{"compound": "pristine Ru(0001) compared to a-HfO2 with a surface OH density of 6.7 per nm²", "system": "initial uptake of (cyclopentadienyl)tris(dimethylamido)hafnium after the inhibitor 3-hexyne (100 Pa; a layer with a one-molecule gap in each cell wherever it stays), under 10 Pa of precursor", "method": "transition-state theory on rev-vdW-DF2//r²SCAN+rVV10 (no better than guessing on published processes)", "remark": "this method missed its lab check on sticking probabilities; first steps on ideal surfaces, not a film's selectivity; one patch of a glass that a learned potential made; this approach missed its lab check on selectivity; uptake on Ru(0001) is rough", "decadic logarithm of the uptake rate ratio r(Ru(0001))/r(HfO2) at 150 °C": -15.4, "decadic logarithm of the uptake rate ratio r(Ru(0001))/r(HfO2) at 250 °C": -14.5, "decadic logarithm of the uptake rate ratio r(Ru(0001))/r(HfO2) at 350 °C": -13.6}